First-principles data

* Ta6CN2 (P312): r²SCAN 300 K lattice-scattering resistivity in the basal plane 30.50 uOhm cm, c-axis ρ_e-ph at 300 K 16.68 uOhm cm, electron-phonon coupling strength λ 0.338, mean free path of electrons at 300 K 7.513 nm
* VMo7 (P4/mmm): r²SCAN 300 K lattice-scattering resistivity in the basal plane 6.316 uOhm cm, c-axis ρ_e-ph at 300 K 6.747 uOhm cm, electron-phonon coupling strength λ 0.328, mean free path of electrons at 300 K 13.51 nm